{"compound": "Ru2CoCu", "space_group": "P-6m2", "system": "neutral Cu-on-Co antisite, 36-atom cell, from the pure elements", "method": "DFT-r2SCAN", "remark": "doubtful", "defect formation enthalpy ΔH_f [eV]": 0.58}